Crystal	Space group	Method	Remark	Result
orthorhombic MoMgKF₆	#74	r²SCAN+U	-	ΔHf -3.21 eV/atom
orthorhombic SnNiTe	#31	r²SCAN	-	interband contribution to ε2 at 3 eV 19; interband contribution to ε2 at 5 eV 7.6
monoclinic ReTlBr₆	#15	r²SCAN+rVV10	-	shortest Re–Br bond length 2.47 Å; shortest Tl–Br bond length 3.25 Å
C14H18F2N6O6	P-1	r²SCAN+rVV10	-	energy separation between the two highest valence bands 0.02 eV
trigonal As₂Se	#164	r²SCAN+rVV10	metallic, and in good metals electrons carry most of the heat	ratio of bulk modulus to shear modulus 1.59; speed of sound (longitudinal) 3.64 km/s; transverse acoustic velocity 2.13 km/s; mean sound velocity vm 2.36 km/s; Debye temperature (ΘD) 248 K; minimum lattice thermal conductivity 0.55 W/m-K
orthorhombic Al₅ZnHf₂	#55	r²SCAN	-	interband contribution to ε2 at 3 eV 17; interband contribution to ε2 at 5 eV 12
monoclinic Cu₆BaTe₆S	#3	HSE06	-	calculated smallest valence-to-conduction band separation at the same k-point 0.30 eV; calculated fundamental gap including spin–orbit effects 0.24 eV; calculated spin-orbit-corrected direct band-gap energy 0.32 eV
monoclinic UBa₂Li₂Se₅	#12	r²SCAN+rVV10	-	average Bader charge of Li 0.88 e; average Bader charge of Ba 1.46 e; average Bader charge of U 1.96 e; average Bader charge of Se -1.33 e
monoclinic NpBiRb₂Te₄	#10	r²SCAN+rVV10	-	net magnetic moment μ 0.00 μB per atom
orthorhombic NiHf₃C	#63	r²SCAN	-	small-sphere absorption in water over the 400–700 nm range 20 μm²/μm³; small-sphere absorption in water over the 700–1350 nm range 4.5 μm²/μm³
tetragonal Ir₃NiMg₂Ge₄	#115	r²SCAN	-	density of states at the Fermi energy 0.41 per eV per atom
CaVF6	C2/m	r²SCAN+U	-	hole effective density of states (Nv) at 300 K 2e+21 per cm³; splitting between the top valence band and the next same-spin band 2.65 eV; energy spacing ΔE between the α- and β-spin valence-band tops 2.73 eV
CePt2Al2	P4/nmm	r²SCAN	-	electronic density of states N(EF) with SO coupling 0.77 per eV per atom
RbZn2NpBr8	R-3	r²SCAN+rVV10	-	ΔHf -1.45 eV/atom
tetragonal Sc₂SrBa₂O₆	#139	r²SCAN	-	incompressibility 106 GPa
hexagonal Zr₆PTe₂	#189	r²SCAN	-	small-sphere absorption in water over the 400–700 nm range 15 μm²/μm³; small-sphere absorption in water over the 700–1350 nm range 4.0 μm²/μm³